Computed values

1. In2SnTe (I-42d, #122): r2SCAN+rVV10 crystallographic density D_x 5.49 g/cm³, formation energy with respect to competing phases 19 meV atom⁻¹, cohesive energy per atom 2.99 eV atom⁻¹
2. NiCuAuSe (Pmm2): r2SCAN+rVV10 heat of formation -0.10 eV atom⁻¹